Simulation summary

cubic CsMnF$_3$ (space group No. 221) by r²SCAN → average volume per atom 16.2 Å3/atom
Na2InGa (space group F-43m) by r²SCAN → E$_f$ -0.17 eV per atom
monoclinic CsVP$_2$O$_7$ (space group No. 14) by r2SCAN+U → ρ$_{calc}$ 3.78 g/cc, energy above the lowest-energy combination of other phases -43 meV per atom
YPdSi (space group Pnma) by r²SCAN → average volume per atom 18.8 Å3/atom
orthorhombic Na$_2$CoO$_3$ (space group No. 63) by HSE → calculated minimum direct band gap 3.10 eV, ρ$_{calc}$ 2.66 g/cc
orthorhombic CsHgGaF$_6$ (space group No. 47) by r2SCAN+rVV10 → magnetic moment 0.00 μB/atom
tetragonal BeMnF$_4$ (space group No. 121) by r2SCAN+U → magnetic moment 0.00 μB/atom
cubic CsAuHg (space group No. 216) by GGA-PBE → E$_f$ -0.23 eV per atom
LiZnGaO3 (space group P21/c) by r²SCAN → average volume per atom 11.6 Å3/atom
cubic Li$_3$Y$_3$Sb$_4$ (space group No. 220) by HSE → calculated minimum direct band gap 0.76 eV
trigonal Cs$_2$Pb$_2$Si$_2$O$_7$ (space group No. 164) by r²SCAN → average volume per atom 18.8 Å3/atom
rhombohedral La$_2$Fe$_5$Ge$_2$ (space group No. 166) by r²SCAN → highest magnetic moment on any atom 2.79 μ_B, volume magnetization μ$_{0M}$ 0.31 T, absolute DOS spin polarization at E$_F$ 16 %, lowest energy among non-FM spin configurations, referenced to FM -32 meV per magnetic atom
Co2NiPt (space group Imma) by r²SCAN → calculated bandgap energy 0.00 eV
tetragonal ordered Ta$_{0.5}$Nb$_{0.5}$BO$_4$ (space group No. 119) by r2SCAN+rVV10 → magnetic moment 0.00 μB/atom
hexagonal SrB$_2$O$_3$F$_2$ (space group No. 185) by r²SCAN → ρ$_{calc}$ 4.12 g/cc, energy above the lowest-energy combination of other phases 16 meV per atom, E$_{coh}$ 6.24 eV per atom
orthorhombic BaAlO$_2$I (space group No. 20) by r2SCAN+rVV10 → calculated bandgap energy 3.97 eV